ScAl7N8 [Cm], Co on Al's site, an ordered alloy, on the 2a site with 4 N neighbours at a mean 1.91 Å by HSE06 (remark: less sure for a partly filled d or f shell; the host's gap may be too narrow; this method missed its lab check) => transition level above valence band (+1/0) 0.60 eV, transition level below conduction band (+1/0) 4.77 eV, transition level above valence band (0/-1) 2.08 eV, transition level below conduction band (0/-1) 3.30 eV, transition level above valence band (-1/-2) 5.03 eV, transition level below conduction band (-1/-2) 0.35 eV
amorphous InGaZnO4 of low density (4.75 g/cm³), Zn atom (neighbours O at 1.89, 1.94 and 2.16 Å; H at 1.82 Å; nearest metal Zn at 2.83 Å; 1.82 Å from the defect) at an O vacancy holding two H (charge 0; as two H on metals; the missing O was bonded to 1 In and 3 Zn; nearest metals Zn at 1.9 Å, In at 2.0 Å, Zn at 2.1 Å, Zn at 2.9 Å and Zn at 3.1 Å) by r2SCAN ΔSCF (remark: not checked against measurements; a learned potential made the glass) => core-level Zn 2p binding-energy shift (relative to its element's mean in the defect-free film) 0.41 eV
Si(100) 2×1 with both atoms of every dimer bearing one F, etch step (*Si)2(*SiF)SiF + F2(g) → (*Si)(*SiF)SiF2 + *SiF (F2 breaking the Si-Si back bond), simulation cell with a 1.18 nm² cross-section parallel to the surface by ωB97M-V//r2SCAN+rVV10 (remark: not checked against measurements) => reaction energy (from the separated reactants to the product) -7.31 eV
rock salt GaN with Mg on 8.33% of the cation sites and Ti on 8.33% of the cation sites, stress-free, one quasi-random Ga40Mg4Ti4N48 cell by r2SCAN+rVV10 (remark: not checked against measurements) => lattice constant a 4.223 Å
180° ferroelectric domain wall parallel to (010) in the polar orthorhombic (Pca2_1) phase of ZrO₂, with the tetragonal pattern reversed and the polar layers in register, which is locally Pbca, strained across the polar axis by 0% along a and +3% along b by r2SCAN (remark: not checked against measurements) => wall energy 17.9 mJ/m², barrier for the whole wall to move one step (with oxygen crossing the cation plane) 222.6 mJ/m², change in polarization across the wall (with oxygen crossing the cation plane) 139.3 μC/cm²
gaseous ZrF2(NH2), name: amidodifluorozirconium by ωB97X-D3(BJ) => Hirshfeld charge on the Zr atom 0.74 e, Hirshfeld charge on each F atom -0.30 e, Hirshfeld charge on the amido ligand -0.15 e, Hirshfeld spin population on the Zr atom 0.97, Hirshfeld spin population on each F atom 0.01, Hirshfeld spin population on the amido ligand 0.01
H interstitial in a TiN(001)/amorphous Ta₂O₅/TiN(001) stack containing 5.2 additional O per nm², separation of 2.4 Å from the electrode's top atomic plane facing interface 1, areal concentration 8.6×10¹³ cm⁻² by PBEsol (remark: one site in one model) => number of Bader electrons that the electrode gains from the defect 0.29, Bader charge of the H atom 0.60 e
In-Ga-Zn oxide (amorphous, 4:2:3 metal atomic ratio), In atom (bonded to 5 O; 3.58 Å from the defect) at interstitial H (charge -1; as H on metal; nearest metals In at 1.9 Å, In at 1.9 Å, Zn at 3.5 Å, Zn at 3.5 Å and In at 3.6 Å) by LAK on r2SCAN geometries (remark: such values missed their lab check, which had only other elements; a learned potential made the glass; usually not the lowest form at this charge; includes a lasting rearrangement of the glass) => quadrupole coupling C_Q of ¹¹⁵In 327 MHz
In-Ga-Zn oxide (amorphous, 1:1:2 metal atomic ratio), H atom (neighbours Zn at 1.78 Å (which has 5 O); nearest O at 2.14 and 2.38 Å) with the most spin in its sphere at interstitial H (charge 0; as H on metal; nearest metals Zn at 1.8 Å, Ga at 2.7 Å, Zn at 2.9 Å, In at 2.9 Å and In at 3.2 Å) by LAK on r2SCAN geometries (remark: a learned potential made the glass; the structure isn't a minimum in HSE06; this form is never the stable one in HSE06) => net s spin on the atom (in its PAW sphere) 0.283 electrons
Pt₃Si [C2/m] by RPBE//rev-vdW-DF2 => formation energy -0.51 eV/atom [lab value: Pt3Si (phase not stated): formation enthalpy -210.9 kJ/mol]
wurtzite Al₀.₆₇Sc₀.₃₃N containing 25 at.% gallium relative to total cations, no applied stress, one SQS realization with cell contents Al₂₀Sc₁₆Ga₁₂N₄₈ by r2SCAN+rVV10 (remark: this method missed its lab check) => optical permittivity perpendicular to c 5.25, optical permittivity along c 5.47
hydroxyl-covered monoclinic HfO₂(1̄11) with OH densities of 2.3 nm⁻² (terminal) and 2.3 nm⁻² (bridging), Hf atom (in C5H6HfO; bonded to O and 5 C, and to 3 O of the surface) of the adsorbed product of the step (O)2Hf(C5H5)(NMe2)* + H2O → (O)2Hf(C5H5)(OH)* + HNMe2 (earlier: HfCp(NMe2)3 binds at O-H and loses NMe2 as HNMe2, then the grafted group loses NMe2 as HNMe2 to another O-H), areal coverage of 0.76 per square nanometer by HSE06 ΔSCF on r2SCAN+rVV10 geometries (remark: its lab check passed, but had no case like this; its calibration, in a metal, may not carry over; the product may have lower forms; less sure for a transition metal in a compound) => core-level Hf 4f7/2 binding energy (from the vacuum level of the adsorbate-free surface, calibrated to one measured line) 21.10 eV